| Formula | Space group | Method | Result |
|---|---|---|---|
| monoclinic Ca2Ba2Li4SbAs3 | Cm, monoclinic | HSE06 | calculated density 4.093 g/cc; mean nearest-neighbor separation 2.845 Å; unit cell dimension a 17.98 Å; b-axis lattice constant 4.599 Å; lattice constant c 7.982 Å; angle β between the conventional lattice vectors a and c 116.3 degrees |
| cubic BiRb3Se4 | I-43m, cubic | evGW0@PBEsol | calculated min. direct gap 2.394 eV |
| tetragonal KRbS | P42/mmc, tetragonal | r²SCAN | atomic volume 37 Å³ per atom |
| cubic Sc2CaO4 | Fd-3m, cubic | MS1 | directional harmonic mean hole mass ⟨1/mh*⟩⁻¹ 1.643 mₑ |